Nb2Mo (I4/mmm) was studied in DFT-HSE06, where its theoretical Eg equals 0.00 eV. Within DFT-r2SCAN, a Pt substitutional on Pd (PtPd) (next to 4 Hf and 8 Pd) in Pd6MnHf (P4/mmm) (substitution level 1/24) is found to have a ΔE_sub of -0.37 eV. Within DFT-PBEsol, MgZnPt3Si (R3m) is found to have a mean density of states in a window of roughly ±0.4 eV centred on EF of 0.252 states/eV per atom and an energy of mixing ΔE_mix (reference states: Mg2Pt3Si and Zn2Pt3Si, both in space group R-3m) of -14.59 meV atom⁻¹. The (010) surface of PbCd2ZnSe4 (Cm) (4.2 Å film) was studied in HSEsol, where its CBM depth below vacuum equals 2.83 eV. A Mn substitutional on Mg (MnMg) (next to 4 Ir, 4 Mg and 3 Si) in ZnIr2Mg3Si2 (P3m1) (substitution level 1/12) was studied in optB88-vdW, where its mean density of states in a window of roughly ±0.4 eV centred on EF equals 0.280 states/eV per atom, its spin polarisation near the Fermi level equals 6.45 %, its net spin magnetisation per cell equals 4.064 Bohr magnetons and its largest local spin magnetic moment μ_spin equals 3.917 Bohr magnetons. Within DFT-HSE06, half-Heusler PdMgSb is found to have a mean density of states in a window of roughly ±0.4 eV centred on EF of 0.343 states/eV per atom. Ta4Mg2Se3S5 (Pm) was studied in DFT-r2SCAN, where its ΔHf equals -1.24 eV/atom. AmI2 (001) (P2_1/c) (11.4 Å thick film) was studied in HISS, where its valence band maximum below the vacuum level equals 5.09 eV. Within r2SCAN+SOC, a neutral La self-interstitial (La_i) in LaCa6Te8 (I4/mmm) (30-atom simulation cell, with respect to the elemental phases) (remark: doubtful: it includes the strain energy of another functional's geometry) is found to have a defect formation enthalpy ΔHf of -4.79 eV. Within r2SCAN+D3(BJ), PoI4 (C2/c) is found to have a lattice parameter along the a axis of 13.70 angstrom, a unit-cell edge length b of 8.578 angstrom and a lattice parameter c of 7.425 angstrom. The (100) surface of Ag4Al3 (Immm) (4.6 Å film) was studied in EAM (force field), where its specific surface energy equals 1.17 J m⁻². Within DFT-r2SCAN, the (10-10) surface of Y2NO (R-3m) (9.8 Å film) is found to have an electron work function of 3.37 eV. Within PBEsol+DMFT, MnFeCoNi (I-4m2) is found to have a largest long-lived d-shell local moment in the paramagnetic state of 1.972 Bohr magnetons and a highest instantaneous on-site magnetic moment of the d electrons of 2.707 Bohr magnetons. Sc3NdO8 (Cm) was studied in DFT-PBEsol, where its ΔHf equals -2.94 eV/atom. Within DFT (LDA), MoGaO4F (001) (P4/nmm) (8.0 Å thick film) is found to have a valence band maximum below the vacuum level of 8.25 eV. Within DFT-HSE06, a Co substitutional on Ir (CoIr) in PdIr2Y3 (Cmmm) (dopant: Co, 12.5%) is found to have a mean density of states in a window of roughly ±0.4 eV centred on EF of 0.380 states/eV per atom, a spin polarisation near the Fermi level of 0.47 %, a net spin magnetisation per cell of 1.258 Bohr magnetons and a largest local spin magnetic moment μ_spin of 1.859 Bohr magnetons. Nb2HfSi2 (100) (P4/mbm) (13.6 Å thick film) was studied in MS0 (remark: doubtful: it includes the strain energy of another functional's geometry), where its specific surface energy equals 2.70 J m⁻². Within DFT-r2SCAN, Sc4AsSe4 (001) (I4/m) (5.4 Å thick film) is found to have a mean NN distance of 2.649 angstrom, a film thickness (nucleus to nucleus) of 3.254 angstrom and a shortest interatomic contact of 2.647 angstrom. Within DFT-HSE06, an I substitutional on Br (IBr) (site 1 of 2) in PdTl2FBr3 (Amm2) (substitution level 1/12) (remark: doubtful) is found to have a theoretical largest energy gap near the Fermi level of 1.619 eV. A neutral Ga monovacancy (VGa) (site 4 of 5) in ordered BaIn0.5Ga3.5 (P-4m2) (supercell size: 30 atoms) was studied in DFT-r2SCAN, where its mean density of states in a window of roughly ±0.4 eV centred on EF equals 0.304 states/eV per atom. SrMg5SeS5 (P1) was studied in GLLB-SC (remark: doubtful), where its CBM effective mass equals 0.50 m₀. Within DFT-HSE06, PdCs2I2Cl4 (100) (I4/mmm) (12.1 Å thick film) is found to have a mean NN distance of 2.702 angstrom, a film thickness (nucleus to nucleus) of 11.25 angstrom and a shortest interatomic contact of 2.304 angstrom. Zn2AgAu2Sr (P-3m1) was studied in optB88-vdW, where its ΔHf equals -0.47 eV/atom. AlCrTaC (P-6m2) was studied in DFT-HSE06, where its theoretical Eg equals 0.00 eV.